PtSi (space group Pnma), MnP-type structure, axes b < a < c, in tension along [010], other stresses relaxed
functional: r2SCAN
remark: this method missed its lab check; in r2SCAN the structure is unstable, or nearly so, even before it's strained; earlier instabilities weren't tested
ideal tensile strength (first peak of the true stress): 19.4 GPa

amorphous Ga-Zn oxide (Ga:Zn = 1:1), O atom (bonded to 2 Ga and 2 Zn; to 2 Ga and 1 Zn without the defect; 2.91 Å from the defect) at an O vacancy holding two H (charge +2; as one H on metal and a hydroxyl; the missing O was bonded to 2 Ga and 1 Zn; nearest metals Ga at 1.5 Å, Zn at 2.4 Å, Ga at 2.5 Å, Zn at 3.1 Å and Zn at 3.3 Å)
functional: LAK on r2SCAN geometries
remark: such values missed their lab check; a learned potential made the glass
quadrupole coupling C_Q of ¹⁷O: -2.58 MHz

C₂H₅ on I-precovered Ru(0001) (4.9 I/nm²), 1.02 nm² cell
functional: r2SCAN+rVV10//rev-vdW-DF2
remark: the same calculation in rev-vdW-DF2 missed its lab check on clean surfaces
formation energy (against CH4(g) and H2(g)): 1.50 eV
change in adsorption energy from the clean surface (positive if weaker): 0.78 eV

GaP, Mg on the Ga site (Mg_Ga), charge -1, atom: Ga with 4 P at 2.32 to 2.37 Å, 3.9 Å from the defect
functional: r2SCAN
Bader charge of Ga (ground state): 0.80 e
change in the Bader charge of Ga (from the perfect crystal): 0.00 e

bare rutile GeO2(110), etch step CF4(g) → CF3 (on 1 O) + F (on 1 Ge) (CF4 breaking its C-F bond), 1.07 nm² cell
functional: HSE06-D3(BJ)//r2SCAN+rVV10
remark: not checked against measurements; sensitive to the slab's thickness
adsorption energy before reaction (negative if bound): -0.29 eV
reaction energy (from the separated reactants to the product): -1.35 eV

atomic I adsorbed on Ru/Si-terminated CsCl-type RuSi(110) precovered with 3.1 PF3 per nm², 0.97 nm² cell
functional: r2SCAN+rVV10//rev-vdW-DF2
remark: the same calculation in rev-vdW-DF2 missed its lab check on clean surfaces
adsorption energy (negative if bound): -2.67 eV
change in adsorption energy from the clean surface (positive if weaker): 0.11 eV

vapor-phase conversion of TaH₃Br₂ and SiH₄ into TaH₄Br and SiH₃Br by exchange of ligands
functional: ωB97X-D3(BJ)
activation entropy at 298 K and 1 bar (from separated reactants, singlet path): -164.9 J/(mol K)
zero-point contribution to the activation enthalpy (from separated reactants, singlet path): 14.9 kJ/mol

adsorbate-free Mo(110), band of the antisymmetric C-H stretch of CH3 bonded to Si (2 modes per cell) at the reacting site before the step Cl* + SiMe3* → SiMe3Cl (earlier: SiMe3Cl dissociates at its bond to Cl), 1.1 nm² cell
functional: PBEsol
remark: not checked against measurements
infrared intensity (per cell, field normal to the surface): 2.2 km/mol

alpha-Al2O3 (space group R-3c), Ca on Al's site next to Si on Al's site, charge -1, spin 1/2, about C1 symmetry, nucleus: O with 1 Si at 1.72 Å and 3 Al at 1.90 to 2.06 Å, 1.72 Å from the atom with the most spin
functional: DD-PBE0 on HSE06 geometries
remark: this charge is never the stable one
isotropic ¹⁷O hyperfine coupling a: -73.4 MHz
axial ¹⁷O hyperfine coupling b (A∥ = a + 2b): -6.48 MHz
quadrupole coupling eQVzz/h of ¹⁷O: -2.81 MHz
net spin on the atom (in its Voronoi cell): 0.041 electrons

amorphous InGaZnO4 with 6.9 OH per nm², reaction O-H* + Zr(NMe2)4 → O-Zr(NMe2)3* + HNMe2 (first ligand exchange), 1.16 nm² cell
functional: r2SCAN+rVV10
remark: one patch of a glass that a learned potential made
highest occupied level of the slab (before the step, relative to vacuum): -5.86 eV
lowest unoccupied level of the slab (before the step, relative to vacuum): -4.00 eV
highest occupied level of the slab (after the step, with any gaseous product gone, relative to vacuum): -4.76 eV
lowest unoccupied level of the slab (after the step, with any gaseous product gone, relative to vacuum): -4.07 eV

amorphous In-Ga-Zn oxide (In:Ga:Zn = 5:1:3), O atom (bonded to 3 In and 1 Zn; to 2 In and 1 Zn without the defect; 2.82 Å from the defect) at an O vacancy holding two H (charge +2; as one H on metal and a hydroxyl; the missing O was bonded to 2 In and 2 Zn; nearest metals In at 1.9 Å, Zn at 2.1 Å, Zn at 2.2 Å, In at 2.6 Å and Zn at 3.7 Å)
functional: r2SCAN
remark: not checked against measurements; a learned potential made the glass; without the cell's charged background, about 0.2 eV higher per unit of positive charge; with the core hole its sign may differ
initial-state O 1s binding-energy shift (relative to its element's mean in the defect-free film): 0.36 eV
initial-state O 1s binding-energy shift (relative to the same atom without the defect): 0.39 eV

amorphous Al2O3 on amorphous InGaZn4O7, O atom (bonded to 1 H at 1.00 Å, 1 Al at 1.91 Å and 2 Zn at 2.02 Å; bonded to the added H; 0.5 Å into the amorphous InGaZn4O7 from the interface) at W on Zn's site with added H (charge +5; 1.9 Å into the amorphous InGaZn4O7 from the interface) in a stack
functional: PBEsol ΔSCF on HSE06 geometries
remark: atoms' shifts narrowly missed their lab check; one small model of the interface; includes a wider rearrangement of the stack; an unsure alignment
core-level O 1s binding-energy shift (relative to the same atom without the defect): 1.65 eV
initial-state part of the O 1s shift (relative to the same atom without the defect): 1.41 eV
final-state (screening) part of the O 1s shift (relative to the same atom without the defect): 0.24 eV

bare monoclinic WO₃(001), reaction AlMe3 → AlMe2* + Me* (dissociative adsorption), 1.08 nm² cell
functional: transition-state theory on rev-vdW-DF2//r2SCAN+rVV10
remark: r2SCAN+rVV10 missed its lab check on barriers; charge probably enters the slab's conduction band, so it's sensitive to the k-mesh and method
log10 of the rate constant of crossing the barrier in s⁻¹ (from the adsorbed state, 100 °C): 1.5
log10 of the rate constant of crossing the barrier in s⁻¹ (from the adsorbed state, 200 °C): 3.5
log10 of the rate constant of crossing the barrier in s⁻¹ (from the adsorbed state, 300 °C): 4.9
log10 of the rate constant of crossing the barrier in s⁻¹ (from the adsorbed state, 400 °C): 5.8

the reaction SiI2OH* → SiIOH* + I* on Si-terminated hexagonal MoSi2(10-11)
functional: optB88-vdW//rev-vdW-DF2
remark: not checked against measurements; the surface itself rearranges
reaction energy (each species adsorbed separately): -0.57 eV

amorphous 2:3:1 indium-gallium-zinc oxide, In atom (with a share of the trapped electrons; neighbours O at 2.12, 2.19, 2.24 and 2.45 Å; nearest metal Zn at 2.67 Å; 4.18 Å from the defect) at interstitial H (charge -1; as a hydroxyl; nearest metals Ga at 2.3 Å, In at 2.8 Å, In at 2.8 Å, In at 2.9 Å and Ga at 2.9 Å)
functional: r2SCAN ΔSCF
remark: not checked against measurements; a learned potential made the glass; metals trap two of the electrons, and in HSE06 such forms are almost never as stable as charge +1; includes a lasting rearrangement of the glass; without the cell's charged background, about 0.2 eV higher per unit of positive charge
core-level In 3d binding-energy shift (relative to its element's mean in the defect-free film): -0.01 eV

Si, Au–Mn complex (Au_Si–Mnᵢ), net spin 3 μB at charge +1 and 4 μB at charge 0
functional: HSE06
remark: may be a broken-symmetry spin state
mass-weighted displacement ΔQ between the charge states (+1/0): 1.48 amu^½ Å
largest displacement of an atom between the charge states (+1/0): 0.08 Å

amorphous 2:1:3 indium-gallium-zinc oxide, 36 Zn atoms, defect-free, quenched sample 6
functional: r2SCAN with semicore states
remark: such values missed their lab check; a learned potential made the glass
mean size of the quadrupole coupling C_Q of ⁶⁷Zn (over all): 22.1 MHz
mean size of the quadrupole coupling C_Q of ⁶⁷Zn (over the 26 bonded to 4 O): 22.9 MHz
mean size of the quadrupole coupling C_Q of ⁶⁷Zn (over the 10 bonded to 5 O): 20.1 MHz

baddeleyite-type HfO₂, Si–Si complex (Si_Hf–Si_Hf), net spin 0 μB at charge 0 and 1 μB at charge -1
functional: DD-r2SCAN
remark: one charge is never the lowest (negative U)
transition level above valence band (0/-1): 5.25 eV
transition level below conduction band (0/-1): 1.33 eV

wurtzite AlN (space group P63mc), Ge on Al's site next to Zr on Al's site, charge 0, atom: Zr with 4 N at 2.01 to 2.14 Å, part of the defect
functional: HSE06 ΔSCF on r2SCAN geometries
remark: such values missed their lab check, which had only other elements
core-level Zr 3d binding-energy shift (relative to Zr on Al's site at charge +1): -1.04 eV

HfO₂/SiO₂/Si(001) structure with nitridation of the SiO₂ layer, O atom (bonded to 2 Si at 1.64 to 1.65 Å with an angle of 142°; 2.0 Å from the defect's centre; at the Si/SiO2 interface at the channel's upper face) at a Si dangling bond (backed by two Si and one O) with added F (charge 0; 0.2 Å into the amorphous SiO2 from the Si/SiO2 interface at the channel's upper face) in a stack
functional: HSE06 ΔSCF
remark: atoms' shifts narrowly missed their lab check; one small model of the interface
core-level O 1s binding-energy shift (relative to the same atom without the defect): 0.18 eV

the reaction Rh(CH2CHCH2)3* → Rh(CH2CHCH2)2(CH2CHCH)* + H* on Rh(211) precovered with 2.2 CH2CHCH2 per nm², 1.78 nm² cell
functional: harmonic transition-state theory on RPBE//rev-vdW-DF2
remark: may be too fast, as any rise to the separated fragments isn't counted
log10 of the reaction probability per collision from the gas (300 °C, if the layer doesn't block it): -21.7

cubic BN, vanadium on the B site, charge 0, spin 1, about Td symmetry, nucleus: V with 4 N at 1.83 Å, part of the defect and with the most spin
functional: r2SCAN on HSE06 geometries
remark: transition-metal guests' couplings missed their lab check; the orbital term is left out, and may be large
axial ⁵¹V hyperfine coupling b (A∥ = a + 2b): 0.00 MHz

clean GaAs(110) surface, reaction Bi(CH3)3(g) → Bi(CH3)2* + CH3* (dissociative adsorption; Bi(CH3)2 goes to the As atom and CH3 to the Ga atom) at two bonded surface atoms (bare Ga and bare As), 1.35 nm² cell
functional: r2SCAN+rVV10
Bi-As distance at the transition state (a bond that the reaction forms): 3.21 Å
C-Ga distance at the transition state (a bond that the reaction forms): 2.08 Å
Bi-C distance at the transition state (a bond that the reaction breaks): 2.88 Å
lower bound on the transition state's imaginary frequency: 95 cm-1

ordered Mg₀.₂₅Zn₀.₇₅Se (space group P4̄3m), O on the Se site (O_Se), an ordered alloy, with the pure elements as reservoirs
functional: r2SCAN with HSE06 band edges
remark: not checked against measurements
formation energy with Fermi level in mid gap: -0.82 eV
most stable charge with Fermi level in mid gap: 0.00 e

bare TiN(100), Co atom (in C11H10Co2O5; bonded to 5 C and Co) of the adsorbed product of the step CCTBA → CO* + C11H10Co2O5* (CCTBA dissociates at its Co-C bond), coverage 0.86 per nm²
functional: r2SCAN ΔSCF on r2SCAN+rVV10 geometries
remark: not checked against measurements; the product may have lower forms; less sure for a transition metal in a compound
initial-state part of the Co 2p3/2 shift (relative to Co bonded to 5 C and Co in gaseous CCTBA, after adding the adsorbate-free surface's work function): -2.28 eV

tin silicate model compound Si(OH)₃-OSn(OH)₃ undergoing Si–O cleavage by OH⁻ in aqueous medium, 3 further explicit waters, etchant at 1 mol/L, associative path
functional: ωB97M-V/SMD//B3LYP-D4
remark: this method missed its lab check; includes the metal's uptake of water; the metal may hold too few waters; forms with a further bridge, which can be much lower, were left out
Gibbs energy of the reactant complex relative to the separated reactants (25 °C): -102.9 kJ/mol
Gibbs energy of the first transition state relative to the separated reactants (Si-O forms and H transfer, 25 °C): -30.7 kJ/mol
Gibbs energy of the intermediate relative to the separated reactants (adduct, 25 °C): -58.0 kJ/mol
Gibbs energy of the second transition state relative to the separated reactants (Si-O breaks, 25 °C): -48.4 kJ/mol
Gibbs energy of the product complex relative to the separated reactants (25 °C): -89.3 kJ/mol

amorphous 1:3:6 indium-gallium-zinc oxide, Zn atom (bonded to 5 O; 3.48 Å from the defect) at interstitial H (charge +1; as a hydroxyl; nearest metals Ga at 2.5 Å, Zn at 2.6 Å, In at 3.0 Å, Zn at 3.0 Å and Zn at 3.1 Å)
functional: r2SCAN
remark: such values missed their lab check; a learned potential made the glass
quadrupole coupling C_Q of ⁶⁷Zn: 18.6 MHz
field-gradient asymmetry η: 0.40

Zn(C₂H₅)(OH) + H₂O → Zn(OH)₂ + C₂H₆ (gas-phase protonolysis)
functional: ωB97X-D3(BJ)
activation entropy at 298 K and 1 bar (from separated reactants, singlet path): -150.0 J/(mol K)
zero-point contribution to the activation enthalpy (from separated reactants, singlet path): -3.4 kJ/mol

a-SiCN:H with 21 at.% H (modeled as Si₄₆N₃₂C₂₆H₂₈), reaction Si-N + H2 → Si-H + H-N of one molecule with one Si-N bond, at the bond with the lowest transition state found
functional: PBE0-D3(BJ) on r2SCAN+rVV10 geometries
remark: barely checked against measurements; the glass is a bond-switching model; this glass's gap and easiest reactions may be those of defects; probably about 0.2 eV too low, to judge by coupled cluster on molecules
activation barrier (from the molecule's lowest state beside the bond): 0.69 eV

amorphous indium-gallium oxide (1:5 In:Ga), O atom (bonded to 3 Ga at 1.87 to 1.99 Å), defect-free, quenched sample 7
functional: LAK on r2SCAN geometries
remark: such values missed their lab check; a learned potential made the glass
quadrupole coupling C_Q of ¹⁷O: 3.08 MHz

reaction Pt(CH3)3Cp(g) + 23/2 O2(g) → Pt(s) + 8 CO2(g) + 7 H2O(g)
functional: CCSD(T) with measured sublimation enthalpies
reaction enthalpy at 298 K: -52.34 eV

gaseous CrO2H(NMe2), name: (dimethylamido)hydridodioxochromium
functional: CCSD(T)//ωB97X-D3(BJ)
remark: not checked against measurements
anion vertical detachment energy: 2.84 eV